DFT results

Compound; Symmetry; Method; Remark; Energy of mixing from Co2AgSb4 and Ni2AgSb4 in the R-3m structure [meV/atom]
CoNiAgSb4; C2/m, No. 12; DFT-r2SCAN; doubtful: it includes the strain energy of another functional's geometry; 24.21